| Compound | Space group | System | Method | Surface energy [J/m²] |
|---|---|---|---|---|
| InAl2P2Sb | Imm2 | (010) surface, 12.4 Å film | HSE06 | 0.68 |